DFT results

Calculations on the point defect B(i)[0] in La2Nb2O5S2 [I4/mmm, no. 139] (33-atom cell) with r²SCAN yield a largest host-atom relaxation distance of 1.004 Å. Calculations on MgSc2In [Pmmm, no. 47] with PET-OMat-S (machine-learned potential) (remark: without LO-TO splitting) yield a highest optical phonon frequency at Γ of 243 1/cm. With r²SCAN, we obtain for InNiO3 [Pnma, no. 62] (remark: doubtful: two programs disagree under PBEsol) a net magnetization of 0.20 Bohr magnetons per atom. With GGA-PBEsol, we obtain for the point defect H(i)[0] in MgZn2O3 [P-3m1, no. 164] (48-atom cell, from the pure elements) (remark: doubtful) a defect formation energy of 1.95 eV.